Q: What does r²SCAN give for ordered Ga₀.₇Al₀.₃ in C2/m, no. 12?
A: The plasma frequency ω_p is 10.99 eV, the RMS Fermi velocity is 14.8 ×10⁵ m/s, the ρ_0 × λ is 6.34 ×10⁻¹⁶ Ω m², the ħω_p,min is 10.24 eV, the maximum plasma frequency is 11.72 eV and the best-axis ρλ is 5.71 ×10⁻¹⁶ Ω m².